DFT results

Si(110) surface with all other sites capped by H, band of the wag of NH2 bonded to Si (mixed with the motion of the slab's own bonds; one mode per cell) at the reacting site after the step NH3(g) → NH2* + H* (at two bonded surface atoms (bare Si and bare Si)), 1.3 nm² cell by DFT-PBEsol (remark: not checked against measurements; the product may have lower forms; rough, from few k-points) -> infrared intensity per cell, sum of the two in-plane polarizations 46 km/mol